DFT results

InTaO4 (Pnc2) was studied in DFT (r2SCAN), where its conduction-band effective mass along a equals 0.78 mₑ, its me* along c equals 1.5 mₑ and its electron effective mass along b equals 2.4 mₑ.